When Ra₂AgBr₆ (radium silver bromide) (P2₁/c, monoclinic) is calculated with r2SCAN+rVV10, the minimum Ag–Br interatomic distance is 2.61 Å and the minimum Ra–Br interatomic distance is 3.34 Å.
When SrRuIrP₂ (strontium ruthenium iridium phosphide) (I4̄m2, tetragonal) is calculated with DFT-r2SCAN, the Fermi-level density of states g(E_F) in the presence of SOC is 0.29 per eV per atom.